Calculated properties

monoclinic ZrO2 (P21/c), Cd on Zr's site, net spin 1 μB at charge -1 and 0 μB at charge -2 / DFT-HSE06 (remark: one charge is never the lowest (negative U)) / generalized coordinate change ΔQ, charge states -1/-2: 2.58 amu^½ Å / largest single-atom relaxation between charge states -1 and -2: 0.21 angstrom
hydrolytic Si–Br bond cleavage by aqueous acid (H₃O⁺) in the Si(SiH₃)₃–Br cluster model of halogen-etched Si, plus 4 explicit H2O, etchant conc. 1 M, proceeding associatively / LC-ωPBE-D3(BJ)/SMD//B3LYP-D4 (remark: this method missed its lab check; no saddle was found, so a constrained structure stands in for it; probably too high, as the hydronium must stay beside the bond) / Gibbs free energy of the first transition state (Si-O bond formation) relative to the separated reactants at 25 °C: 48.9 kJ mol⁻¹
bare, distorted (100) surface of cubic TaN, C atom (bonded to 3 H and O) of intact adsorbed SiMe3(OMe), adsorbed at an areal density of 0.65/nm² / RPBE ΔSCF on r2SCAN+rVV10 geometries (remark: its lab check passed, but had no case like this; the thin slab distorts; the surface is metastable, as it has a lower form; the slab is probably too thin, so it may be 0.4 eV off; at best metastable, as a reacted form is lower) / E_B(C 1s) (E_F = 0, calibrated to one experimental line): 287.44 eV
a-InGaZnO (In:Ga:Zn = 2:1:2), O atom (neighbours Ga at 1.87 Å (which has 4 O), In at 2.08 Å (5 O), In at 2.19 Å (6 O); 3.76 Å from the defect) at an O vacancy (charge 0; the missing O was bonded to 2 In, 1 Ga and 1 Zn; nearest metals Zn at 1.5 Å, Ga at 1.6 Å, In at 2.7 Å, In at 2.7 Å and Zn at 3.2 Å) / r2SCAN ΔSCF (remark: not checked against measurements; a learned potential made the glass) / O 1s binding energy relative to the average for oxygen in the defect-free film: 0.02 eV
amorphous Al₂O₃ film on amorphous InGaZnO₄, O atom (bonded to 2 Ga at 1.89 to 1.97 Å and 1 Zn at 2.03 Å; 2.3 Å from the defect's centre; 2.3 Å into the amorphous InGaZnO4 from the interface) at N on O's site with added H (charge 0; 0.7 Å into the amorphous InGaZnO4 from the interface) in a stack / r2SCAN ΔSCF on HSE06 geometries (remark: atoms' shifts narrowly missed their lab check; one small model of the interface; includes a wider rearrangement of the stack) / change in the same atom's O 1s binding energy on introducing the defect: -0.33 eV
Si, complex formed by a substitutional C dopant and a substitutional Bi dopant, net magnetization 0 μB (q = +1), 1 μB (q = 0) / HISS (remark: from an extrapolated curve; such barriers missed their lab check, and real ones can be far lower) / classical electron capture barrier at charge +1 from the configuration coordinate diagram: 0.04 eV / ΔE_b for e⁻ capture (Marcus), initial charge state +1: 0.00 eV / non-radiative hole-capture barrier by Marcus theory, starting from charge state 0: 0.23 eV
monoclinic ZnGaInO₄ (P2/m), complex formed by a Sn-on-Ga substitution and a Li-on-Zn substitution, ordered cation arrangement, net magnetization 1 μB (q = +1), 0 μB (q = 0) / DFT-HSE06 (remark: such energies were too low in their lab check) / vertical emission energy for radiative capture of an electron by the defect in charge state +1: 1.60 eV / vertical photoionization energy for hole emission from charge state +1: 1.42 eV
amorphous Ta₂O₅ with a surface OH density of 4.7 nm⁻², C atom (in C6H18N3Ta; bonded to 3 H and N; one of 6 alike) of the adsorbed product of the step O-H* + O-Ta(NMe2)4* → (O)2Ta(NMe2)3* + HNMe2 (earlier: Ta(NMe2)5 binds at O-H and loses NMe2 as HNMe2), adsorbed at an areal density of 0.79/nm² / r2SCAN ΔSCF on r2SCAN+rVV10 geometries (remark: its lab check passed, but had no case like this; one small patch, and a learned potential made the glass; the surface is metastable, as it has a lower form; the product may have lower forms) / C 1s binding energy (referenced to the vacuum level of the adsorbate-free surface, calibrated to one measured line): 290.61 eV
interstitial O near the interface of Hf0.5Zr0.5O2/SiO2 on Si(001), 0.1 Å into the Si from interface 4, the lower (001) face of Si against SiO2, bonded to 2 Si at charge 0, bonded to 2 Si at charge -2 / DFT-HSE06 (remark: one site in one model; one charge is only metastable; the defect moves or rebonds away from this site; not converged with the cell's size; its depth differs with its charge; this method missed its lab check; includes rebonding) / offset ΔQ of the potential energy minima in the configuration coordinate diagram, 0/-2: 20.2 amu^½ Å
t-PbZr₀.₅Ti₀.₅O₃(001) (space group P4mm) between Co-terminated CoAl(001) electrodes in short circuit, 17 cation planes thick, ending in (Zr,Ti)O2, ordered alloy, CsCl-type CoAl strained to fit the film, abrupt single-domain model / RPBE on r2SCAN+rVV10 geometries (remark: the same calculation in HSE06 missed its lab check; sensitive to spin; a band edge is near the Fermi level in r2SCAN+rVV10, so carriers may spill into the film) / φ_Bn at the interface where P points from the electrode into the film: 1.20 eV / electron Schottky barrier height with polarization pointing toward the interface: 0.02 eV / Schottky barrier for holes Φ_Bp (P away from the contact): 1.30 eV / p-type Schottky barrier with polarisation pointing towards the interface: 2.48 eV
c-CH(O)CHCHCHCHCH/Ir(100) / rev-vdW-DF2 (remark: this method missed its lab check) / formation energy relative to H₂O(g), CH₄(g) and H₂(g): 4.71 eV
gas-phase abstraction reaction of MoBr₄ with SiCl₃ to give MoBr₃ and SiBrCl₃ / ωB97X-D3(BJ) / activation entropy at 298 K and 1 bar from separated reactants, quartet path: -186.0 J/(mol K) / ZPE(TS) − ZPE(reactants), quartet path, reactants at infinite separation: 3.2 kJ mol⁻¹